Simulation summary

With ωB97M-V/SMD//B3LYP-D4, we obtain for the intermediate in the aqueous cleavage of the Si-C bond of SiF3-CH3 (a cluster model of a low-k organosilicate) by OH⁻ (6 further explicit waters, etchant at 1 mol/L, associative path; at this point: adduct) a Si-C WBO (bond to leaving group) of 0.78, an IAO atomic charge at the Si centre of 1.89 e, an intrinsic atomic orbital (IAO) charge of the departing carbon of -0.93 e and a WBI(Si–O, new bond) of 0.72.

With ωB97M-V/SMD//B3LYP-D4, we obtain for the third transition state in the aqueous cleavage of the Si-C bond of Si(NH2)3-CH2SiH3 (a cluster model of SiCN) by water (3 further explicit waters, in pure water, associative path; at this point: Si-C breaks and H transfer) a Si-C WBO (bond to leaving group) of 0.14, an IAO atomic charge at the Si centre of 1.78 e and an intrinsic atomic orbital (IAO) charge of the departing carbon of -1.22 e.